DFT results

Crystal, System, Method, Remark, Result
non-crystalline Ga-Zn oxide of metal composition Ga:Zn = 1:2, "Zn atom (bonded to 3 O; to 4 O without the defect; 2.74 Å from the defect) at an O vacancy (charge +2; the missing O was bonded to 1 Ga and 3 Zn; nearest metals Zn at 2.5 Å, Zn at 2.7 Å, Zn at 2.8 Å, Zn at 2.9 Å and Ga at 3.0 Å)", HSE06 on r²SCAN geometries, "such values missed their lab check; a learned potential made the glass; includes a lasting rearrangement of the glass; the sign means little, as η is near 1", C_Q (e²qQ/h) of ⁶⁷Zn -51.7 MHz
non-crystalline In-Zn oxide of metal composition In:Zn = 1:5, "Zn atom (bonded to 4 O; to 5 O without the defect; 3.66 Å from the defect) at an O vacancy (charge +2; the missing O was bonded to 2 In and 2 Zn; nearest metals In at 2.2 Å, Zn at 2.2 Å, In at 2.4 Å, Zn at 2.5 Å and Zn at 3.2 Å)", r2SCAN meta-GGA, such values missed their lab check; a learned potential made the glass; the structure isn't a minimum in HSE06, C_Q (e²qQ/h) of ⁶⁷Zn 21.5 MHz; quadrupole asymmetry parameter η 0.56
amorphous Ga-Zn oxide (Ga:Zn = 1:5), "Zn atom (neighbours O at 1.89, 1.92 and 1.97 Å; nearest metal Zn at 2.82 Å; 2.06 Å from the defect) at an O vacancy (charge +2; the missing O was bonded to 4 Zn; nearest metals Zn at 2.1 Å, Zn at 2.4 Å, Zn at 2.6 Å, Zn at 3.0 Å and Ga at 3.2 Å)", HSE06 on r²SCAN geometries, such values missed their lab check; a learned potential made the glass; includes a lasting rearrangement of the glass, C_Q (e²qQ/h) of ⁶⁷Zn 51.3 MHz; quadrupole asymmetry parameter η 0.22
non-crystalline In-Zn oxide of metal composition In:Zn = 1:2, "Zn atom (bonded to 4 O at 1.92 to 2.19 Å), pristine, quenched model 6", HSE06 on r²SCAN geometries, such values missed their lab check; a learned potential made the glass, C_Q (e²qQ/h) of ⁶⁷Zn -23.0 MHz
non-crystalline In-Zn oxide of metal composition In:Zn = 1:3, "Zn atom (bonded to 3 O; to 4 O without the defect; 1.55 Å from the defect) at an O vacancy (charge 0; the missing O was bonded to 1 In and 3 Zn; nearest metals Zn at 1.6 Å, Zn at 1.8 Å, Zn at 1.8 Å, In at 2.6 Å and Zn at 3.1 Å)", LAK on r²SCAN geometries, such values missed their lab check; a learned potential made the glass, C_Q (e²qQ/h) of ⁶⁷Zn 13.8 MHz
amorphous phase of In-Ga-Zn-O with 2:1:2 cation stoichiometry, "Zn atom (bonded to 4 O; 3.76 Å from the defect) at interstitial H (charge +1; as a hydroxyl; nearest metals Zn at 2.5 Å, Ga at 2.5 Å, Zn at 2.5 Å, In at 2.7 Å and In at 2.7 Å)", HSE06 on r²SCAN geometries, such values missed their lab check; a learned potential made the glass; includes a lasting rearrangement of the glass, C_Q (e²qQ/h) of ⁶⁷Zn 13.0 MHz
amorphous phase of In-Ga-Zn-O with 2:1:3 cation stoichiometry, "Zn atom (bonded to 4 O; 3.87 Å from the defect) at an O vacancy (charge 0; the missing O was bonded to 2 In and 2 Zn; nearest metals Zn at 1.4 Å, In at 1.8 Å, Zn at 1.9 Å, In at 2.5 Å and In at 3.5 Å)", HSE06 on r²SCAN geometries, such values missed their lab check; a learned potential made the glass, C_Q (e²qQ/h) of ⁶⁷Zn 24.5 MHz
amorphous phase of In-Ga-Zn-O with 1:4:1 cation stoichiometry, "Zn atom (bonded to 4 O; 3.69 Å from the defect) at interstitial H (charge -1; as H on metal; nearest metals Ga at 1.6 Å, Ga at 2.1 Å, In at 3.1 Å, Ga at 3.3 Å and Ga at 3.4 Å)", LAK on r²SCAN geometries, such values missed their lab check; a learned potential made the glass; usually not the lowest form at this charge; includes a lasting rearrangement of the glass, C_Q (e²qQ/h) of ⁶⁷Zn -11.6 MHz
amorphous Ga-Zn oxide (Ga:Zn = 2:1), "Zn atom (bonded to 4 O; 3.21 Å from the defect) at interstitial H (charge -1; as H on metal; nearest metals Ga at 1.6 Å, Zn at 1.8 Å, Ga at 2.9 Å, Ga at 3.2 Å and Zn at 3.2 Å)", LAK on r²SCAN geometries, such values missed their lab check; a learned potential made the glass; usually not the lowest form at this charge, C_Q (e²qQ/h) of ⁶⁷Zn -16.9 MHz
non-crystalline Ga-Zn oxide of metal composition Ga:Zn = 5:1, "Zn atom (bonded to 5 O; 3.65 Å from the defect) at interstitial H (charge +1; as a hydroxyl; nearest metals Ga at 2.4 Å, Ga at 2.5 Å, Ga at 2.9 Å, Ga at 3.0 Å and Ga at 3.0 Å)", HSE06 on r²SCAN geometries, such values missed their lab check; a learned potential made the glass, C_Q (e²qQ/h) of ⁶⁷Zn -11.3 MHz
amorphous phase of In-Ga-Zn-O with 1:1:4 cation stoichiometry, "Zn atom (bonded to 4 O; 3.97 Å from the defect) at an O vacancy (charge 0; the missing O was bonded to 1 In and 2 Zn; nearest metals Zn at 1.6 Å, Zn at 1.7 Å, In at 1.8 Å, Zn at 2.8 Å and In at 3.0 Å)", r2SCAN meta-GGA, "such values missed their lab check; a learned potential made the glass; the sign means little, as η is near 1", C_Q (e²qQ/h) of ⁶⁷Zn -12.4 MHz; quadrupole asymmetry parameter η 0.95
amorphous phase of In-Ga-Zn-O with 1:3:6 cation stoichiometry, "Zn atom (with a share of the trapped electrons; neighbours O at 1.99, 2.13 and 2.15 Å; H at 2.20 Å; nearest metal Zn at 2.53 Å; 1.63 Å from the defect) at an O vacancy holding one H (charge -1; as H on metal; the missing O was bonded to 1 In, 1 Ga and 2 Zn; nearest metals Zn at 1.6 Å, Zn at 1.8 Å, Ga at 2.2 Å, In at 2.3 Å and Zn at 2.6 Å)", r2SCAN meta-GGA, "such values missed their lab check; a learned potential made the glass; it may ionize in a larger cell; metals trap two of the electrons, and in HSE06 such forms are almost never as stable as charge +1; the sign means little, as η is near 1", C_Q (e²qQ/h) of ⁶⁷Zn 21.8 MHz; quadrupole asymmetry parameter η 0.89